DFT results

Compound  Symmetry  Functional  Result
CrFe2Pt  P4/mmm  r2SCAN  site moments (Cr) -3.21 μB; site moments (Fe) 2.79 μB; site moments (Pt) 0.08 μB
Li2EuSiO4  I-42m  r2SCAN  site moments (Eu) 6.74 μB
Y12Co6In  Im-3  r2SCAN  site moments (Y) -0.13 μB; site moments (Co) 1.04 μB
FrLiCmO3  Cmcm  r2SCAN  site moments (Cm) 5.80 μB